| Compound | Space group | Case | Method | Result |
|---|---|---|---|---|
| HfGe2Si3N8 | C2 | - | DFT-PBEsol | calculated band gap 1.95 eV |
| Sn₂CO₂ | - | two-dimensional crystal, +3% biaxial strain in its plane | DFT-PBE | ionization energy 7.01 eV |